- ZrCo2P2 (space group I4/mmm): SOGGA ΔEf -1.10 eV per atom
- Ba4SrAu2O8 (space group I4/mmm): r2SCAN ΔEf -2.10 eV per atom
- PdNi2Sn4 (space group R-3m): HSE06 ΔEf -0.35 eV per atom
- Sb3AlSe2S2Te2 (space group Cm): r2SCAN+D3(BJ)+SOC (remark: doubtful: it includes the strain energy of another functional's geometry) ΔEf -0.39 eV per atom
- NaSrSb (space group F-43m): RPA@r2SCAN ΔEf -0.95 eV per atom
- NbWRu6Si4 (space group I4/mmm): HSE06 ΔEf -0.66 eV per atom
- LaAlBr6 (space group Fm-3m): LAK ΔEf -1.72 eV per atom
- Zr2N (space group I41/amd): r2SCAN ΔEf -1.38 eV per atom
- MgCdMo2N4 (space group P-3m1): PET-OMat-S (machine-learned potential) ΔEf -0.47 eV per atom
- ordered Sn0.5Ge0.3Si0.2 (space group Cm): PET-MAD-S 1.6 (machine-learned potential) ΔEf 0.08 eV per atom
- CaYPtGa (space group Amm2): r2SCAN+SOC ΔEf -0.88 eV per atom
- TiBr2Cl (space group P1): rVV10 ΔEf -1.62 eV per atom
- Ga3B2As4Sb (space group R3m): r2SCAN ΔEf -0.10 eV per atom
- Ba2SrCu3O6 (space group C2/m): r2SCAN+D3(BJ)-ATM ΔEf -1.86 eV per atom
- Zn2ScNO2 (space group Cmc21): MACE-MPA-0 (machine-learned potential) ΔEf -1.67 eV per atom
- HfTiMoPt (space group P4mm): RPA@r2SCAN ΔEf -0.60 eV per atom
- Rb2CaBr2I2 (space group I4/mmm): PBEsol ΔEf -1.89 eV per atom
- Ti2Ta2C3 (space group C2/m): optB86b-vdW (remark: doubtful: it includes the strain energy of another functional's geometry) ΔEf -0.85 eV per atom
- HfZr2TiO8 (space group P-42m): PBEsol ΔEf -3.41 eV per atom
- Sr2Zn2In2GaPb3 (space group C2): N12 ΔEf -0.12 eV per atom
- Li2PbGeS3Se (space group Cm): MACE-MPA-0 (machine-learned potential) ΔEf -0.80 eV per atom
- ZnSiBi2 (space group I-42d): PET-OMat-S (machine-learned potential) ΔEf 0.24 eV per atom
- TaMoPd2 (space group Cmmm): optB88-vdW (remark: doubtful: it includes the strain energy of another functional's geometry) ΔEf -0.16 eV per atom
- Cd2SeTe (space group P3m1): HSE06 ΔEf -0.65 eV per atom